First-principles data

compound & space group & case & functional & result \\
\hline
Co9ZnGa2 & P4/mmm & -3% biaxial strain in the (001) plane & PBEsol+DMFT & largest lasting moment of a d shell in the paramagnet 0.805 μB; largest instantaneous moment of a d shell 1.572 μB; mass enhancement of the quasiparticles 2.330 \\
Pd2Sn3 & P63/mmc & -4.5% biaxial strain in the (10-10) plane & r2SCAN & density of states within about 0.2 eV of the Fermi level 0.294 states/eV per atom; energy relative to the unstrained cell 34.43 meV/atom; mean in-plane stress, positive in tension -5.743 GPa \\